Computed values

formula, space group, method, V/N [A^3/atom]
Ta2GeTe, Imm2, DFT (PBEsol), 19.0